Computed values

compound  space group  case  method  remark  result
Cs2AgAuCl5F  Fmm2  -  HSE06  -  formation energy -1.28 eV/atom
thoreaulite (SnTa2O6)  -  Ge-on-Sn substitution, substituted fraction x = 1/4  HSE06  doubtful: the cells may differ in a second way, such as a distortion that only some of them made, so their differences needn't come from the stated change  mean distance from the doped site to its 4 nearest neighbours 2.141 Å
ScClI2  C2/m  -  LDA (VWN)  -  calculated widest gap near the Fermi level 1.889 eV; calculated gap between filled and empty levels 1.889 eV
CdBr2  No. 166  ultrathin sheet, 3 ML  rVV10  -  mean electron effective mass 0.27 m_e
Ti3Zr2Si4  No. 14  In-on-Si substitution (next to 1 Si, 5 Ti and 3 Zr), substituted fraction x = 1/16  HSE06  -  density of states within about 0.4 eV of the Fermi level 0.474 states/eV per atom
(110) MoWNb2 surface  No. 216  4.5 Å slab  LDA  doubtful  density of states within about 0.2 eV of the Fermi level 0.961 states/eV per atom
Au6MgGe  No. 123  Sn-on-Ge substitution, substituted fraction x = 1/4  r²SCAN+SOC  -  density of states within about 0.4 eV of the Fermi level 0.351 states/eV per atom
Co3TaTi2  No. 74  -  EAM (force field)  -  volume 14.1 Å³/atom